Simulation summary

We ran r2SCAN+D4 on GeS (germanium monosulfide) (C2/m, No. 12) and found that its formation energy from the elements is -0.27 eV/atom. Measurements on GeS (Pnma) find a formation enthalpy of -69 kJ/mol (298 K). We ran DFT (r2SCAN) on Cs8Po (I4/m, No. 87) and found that its net magnetization is 0.06 μ_B/atom.